Mn₂Fe₃Ga₃ (space group Pmmm, No. 47) | r²SCAN | modulus of rigidity (G) 58 GPa | Young's modulus of elasticity 148 GPa
CuNi₉O₁₀ (space group P1̄, No. 2) | r²SCAN+U | modulus of rigidity (G) 91 GPa | Young's modulus of elasticity 239 GPa
Sc₂PbP (space group R3̄m, No. 166) | r²SCAN | modulus of rigidity (G) 41 GPa | Young's modulus of elasticity 104 GPa
SrPd₃As₂ (space group C2/m, No. 12) | r²SCAN | modulus of rigidity (G) 38 GPa | Young's modulus of elasticity 100 GPa
HP-clinoenstatite magnesium metasilicate | r²SCAN | modulus of rigidity (G) 84 GPa | Young's modulus of elasticity 205 GPa; vs expt.: MgSiO3 (perovskite, Pnma): shear modulus = 184.2 GPa (298 K, Voigt-Reuss-Hill average); MgSiO3 (phase not stated): Young's modulus = 90 GPa (ceramic)
MgZnTeS (space group R3m, No. 160) | r²SCAN+rVV10 | modulus of rigidity (G) 22 GPa | Young's modulus of elasticity 57 GPa
Ti₃C₂ (space group P3̄m1, No. 164) | r²SCAN | modulus of rigidity (G) 52 GPa | Young's modulus of elasticity 141 GPa
PdSbSe (space group P213) | r²SCAN | modulus of rigidity (G) 36 GPa | Young's modulus of elasticity 95 GPa
NaInNb(PO₄)₃ (space group R3c, No. 161) | r²SCAN | modulus of rigidity (G) 44 GPa | Young's modulus of elasticity 115 GPa
wurtz-stannite Ag₂MnSnS₄ | r²SCAN | modulus of rigidity (G) 14 GPa | Young's modulus of elasticity 40 GPa
AgCuMgSiS₄ (space group Pc, No. 7) | r²SCAN | modulus of rigidity (G) 24 GPa | Young's modulus of elasticity 63 GPa
SrCd₂ZnSe₄ (space group I4̄, No. 82) | r²SCAN+rVV10 | modulus of rigidity (G) 8 GPa | Young's modulus of elasticity 22 GPa
Ca₂AsCl (space group R3̄m, No. 166) | r²SCAN+rVV10 | modulus of rigidity (G) 23 GPa | Young's modulus of elasticity 57 GPa
Pr5Pd2Bi (space group I4/mcm) | r²SCAN+rVV10 | modulus of rigidity (G) 16 GPa | Young's modulus of elasticity 45 GPa
Pd₂SbTe (space group P6̄m2, No. 187) | r²SCAN | modulus of rigidity (G) 29 GPa | Young's modulus of elasticity 79 GPa
Sc5Sn4 (space group Cmce) | r²SCAN | modulus of rigidity (G) 34 GPa | Young's modulus of elasticity 87 GPa
AlGeTe₃ (space group P3̄1m, No. 162) | r²SCAN+rVV10 | modulus of rigidity (G) 17 GPa | Young's modulus of elasticity 42 GPa
Ca3Cr2O7 (space group Cmc21) | r²SCAN+U | modulus of rigidity (G) 81 GPa | Young's modulus of elasticity 209 GPa
Na₂U₂O₇ (sodium diuranate) (space group C2/m, No. 12) | r²SCAN | modulus of rigidity (G) 38 GPa
NbCuGe (space group Pnma, No. 62) | r²SCAN | modulus of rigidity (G) 84 GPa | Young's modulus of elasticity 216 GPa
HfCuSiAs (space group P4/nmm, No. 129) | r²SCAN | modulus of rigidity (G) 81 GPa | Young's modulus of elasticity 203 GPa
Mg₂CdS₃ (space group Cmc2₁, No. 36) | r²SCAN | modulus of rigidity (G) 19 GPa | Young's modulus of elasticity 53 GPa
V₅Ge (space group Cmmm, No. 65) | r²SCAN | modulus of rigidity (G) 75 GPa | Young's modulus of elasticity 199 GPa
C54 titanium digermanide (space group Fddd, No. 70) | GGA-PBEsol | modulus of rigidity (G) 94 GPa | Young's modulus of elasticity 225 GPa